Calculated properties

## SrH2 (011)/CuGaSe2 (101)
r²SCAN+rVV10 results
work of separation: 1.17 J/m²
shortest distance across: 1.60 Å
interface dipole: -1.47 eV

## KBrO3 (11-20)/SnO2 (101)
r²SCAN+rVV10 results
work of separation: 0.999 J/m²
shortest distance across: 2.13 Å
interface dipole: -1.82 eV

## La10Si8O3 (10-10)/CaAl4O7 (100)
r²SCAN+rVV10 results
remark: this method failed a lab check: work of separation
work of separation: 1.24 J/m²

## RbNdS2 (10-14)/CuInSe2 (110)
r²SCAN+rVV10 results
work of separation: 0.562 J/m²
shortest distance across: 2.20 Å
interface dipole: -1.33 eV